Calculated properties

1. Rh(111) under 1.5% of biaxial compression: PBEsol Ed − EF (outermost-layer Rh atoms) -1.96 eV